Task: estimate the r2SCAN meta-GGA result for GaScS3 in Pnma.
Answer: bulk modulus 37 GPa

Task: estimate the r2SCAN meta-GGA result for a (201)-oriented surface of WHf2Si2 in P4/mbm.
Answer: work function 4.42 eV

Q: What does r2SCAN+rVV10 give for Mo3Ta3N4 in P4mm?
A: The net moment is 0.00 μB per atom.

Q: What does r2SCAN+rVV10 give for a (31-1)-oriented surface of InCoTe2 in C2?
A: The surface energy is 0.44 J/m².

Q: What does HSE06 hybrid DFT give for Hf3AlLaSr5Ge2O18 in P21/m?
A: The theoretical band gap is 5.98 eV.

Q: What does r2SCAN meta-GGA give for a (103)-oriented surface of CoLa2O4 in I4/mmm (remark: may be polar)?
A: The surface energy is 1.04 J/m².

Q: What does r2SCAN meta-GGA give for double perovskite OsScCa2O6?
A: The volume is 11.9 Å³ per atom.

Task: estimate the r2SCAN meta-GGA result for Rh2NbTi in I4/mmm.
Answer: energy of formation -0.57 eV per atom